According to HSE06@PBE, ordered Si1.5Ge0.5C (C2) has a calculated band gap of 0.94 eV.
At the DFT-r2SCAN level, a (10-10) slab of Ga6AsP2Sb3 (P31m) (t_film = 18.7 Å) shows a calculated band gap of 0.40 eV.
At the DFT-PBEsol level, a (110) slab of Fe2CoPd (P4/mmm) (t_film = 7.6 Å) shows a work function of 4.78 eV.
At the DFT-PBE level, a (001) slab of S-MgCuAl2 (t_film = 10.7 Å) shows a mean distance to the nearest neighbour of 2.551 Å, a distance between the film's outermost nuclei of 9.831 Å and a shortest distance between two atoms of 2.492 Å.